Compound & Case & Theory & Remark & d(Nb–O) between the attacked and leaving atoms [Å] & Distance between the attacked Nb and the F of the molecule [Å] & Distance between the F of the molecule and the transferred H [Å] & O(leaving)–H(transferred) distance [Å] \\
\hline
vitreous Nb$_2$O$_5$ & reaction Nb-O + HF → Nb-F + H-O of one molecule with one Nb-O bond, product of attack on a representative 2 Å Nb–O bond, attacked Nb initially coordinated by 6 O, leaving O by 2 Nb at 163° to that bond & r²SCAN+rVV10 & a learned potential made the glass; other bonds change too; the attacked bond doesn't fully break & 2.26 & 2.45 & 3.73 & 0.97 \\